Simulation summary

Crystal & Space group & Case & Functional & Remark & Result \\
\hline
half-Heusler MnCoTe & - & +3% strain along the [111] axis, no transverse cell relaxation & PET-OMat-S (machine-learned potential) & - & energy difference ΔE with respect to the unstrained lattice 7.793 meV atom⁻¹; applied uniaxial stress (σ > 0 for tension) 4.836 GPa \\
trigonal SrRu2O6 & P-31m, No. 162 & (0001)-plane biaxial strain: -4.5% & PET-MAD-S 1.6+D3(BJ) (machine-learned potential) & - & energy difference ΔE with respect to the unstrained lattice 41.37 meV atom⁻¹; average in-plane stress (σxx + σyy)/2 (tensile > 0) -9.909 GPa \\
trigonal Ge2Sn4Se5Te & P3m1, No. 156 & (11-20)-plane biaxial strain: -0.5% & SevenNet-l3i5 (machine-learned potential) & - & energy difference ΔE with respect to the unstrained lattice 0.263 meV atom⁻¹; average in-plane stress (σxx + σyy)/2 (tensile > 0) -0.305 GPa \\
tetragonal B2NP & P-4m2, No. 115 & uniaxial strain ε = +1% along [001] & r²SCAN & - & energy difference ΔE with respect to the unstrained lattice 1.221 meV atom⁻¹; applied uniaxial stress (σ > 0 for tension) 4.787 GPa \\
ferroelectric LiNbO3 & R3c, No. 161 & (0001)-plane biaxial strain: -0.5% & r²SCAN & - & energy difference ΔE with respect to the unstrained lattice 0.382 meV atom⁻¹; average in-plane stress (σxx + σyy)/2 (tensile > 0) -1.172 GPa \\
orthorhombic RbCu2VS4 & Ama2, No. 40 & under +2.25% shear between [100] and [010] & GGA-PBEsol & - & energy difference ΔE with respect to the unstrained lattice 0.165 meV atom⁻¹; τ_shear 0.108 GPa \\
monoclinic HfTi4S10 & C2/m, No. 12 & under biaxial strain of +1.6% in the (001) plane, other dimensions fixed & r2SCAN+rVV10 & - & energy difference ΔE with respect to the unstrained lattice 4.750 meV atom⁻¹; average in-plane stress (σxx + σyy)/2 (tensile > 0) 2.276 GPa \\
monoclinic Rb2PdHg2Cl8 & C2/m, No. 12 & under +1.5% shear between [010] and [001] & PET-MAD-S 1.6 (machine-learned potential) & - & energy difference ΔE with respect to the unstrained lattice 0.088 meV atom⁻¹; τ_shear 0.060 GPa \\
rhombohedral AlRhF6 & R-3, No. 148 & uniaxial strain ε = -3% along [1-100] & r²SCAN & - & energy difference ΔE with respect to the unstrained lattice 2.361 meV atom⁻¹; applied uniaxial stress (σ > 0 for tension) -2.325 GPa \\
Bi2STeCl2 & P3m1 & +1% uniaxial strain along [0001] & rVV10 & - & energy difference ΔE with respect to the unstrained lattice 0.197 meV atom⁻¹; applied uniaxial stress (σ > 0 for tension) 0.200 GPa \\
monoclinic InSbSeTe2 & C2/m, No. 12 & uniaxial strain ε = +1% along [010] & rVV10 & - & energy difference ΔE with respect to the unstrained lattice 0.459 meV atom⁻¹; applied uniaxial stress (σ > 0 for tension) 0.465 GPa \\
4H-Ag & - & (0001)-plane biaxial strain: -2% & HSE & doubtful & energy difference ΔE with respect to the unstrained lattice 8.130 meV atom⁻¹ \\
rhombohedral In5PSb4 & R3m, No. 160 & (0001)-plane biaxial strain: +3% & MACE-MPA-0 (machine-learned potential) & - & energy difference ΔE with respect to the unstrained lattice 16.28 meV atom⁻¹; average in-plane stress (σxx + σyy)/2 (tensile > 0) 2.456 GPa \\
rhombohedral MgSe2 & R-3m, No. 166 & (0001)-plane biaxial strain: +3.6% & SCAN & - & energy difference ΔE with respect to the unstrained lattice 17.65 meV atom⁻¹; average in-plane stress (σxx + σyy)/2 (tensile > 0) 3.094 GPa \\
trigonal BaIrRhO6 & P312, No. 149 & uniaxial strain ε = -1% along [0001] & HSE & - & energy difference ΔE with respect to the unstrained lattice 0.398 meV atom⁻¹; applied uniaxial stress (σ > 0 for tension) -0.856 GPa \\
wurtzite ZnO & P63mc, No. 186 & under +3% shear between [0001] and [11-20] & GGA-PBEsol & - & energy difference ΔE with respect to the unstrained lattice 1.213 meV atom⁻¹; τ_shear 1.089 GPa \\